Calculations on a surface Ni atom (bonded to 4 Si, and to As of the adsorbate; 0.1 Å above the adsorbate-free surface's top heavy atom) beside reacted AsH3 (split into AsH (on Ni and Si) and 2 × H (on Si)) on clean NiSi(010) (Pnma setting, b the shortest axis) (surface concentration Γ = 0.89 nm⁻²) with RPBE ΔSCF on r²SCAN+rVV10 geometries (remark: its lab check passed, but had no case like this; the thin slab distorts; the surface is metastable, as it has a lower form; other products may be lower) yield an EB(Ni 2p3/2) − EB(substrate Ni 2p3/2) of -0.63 eV.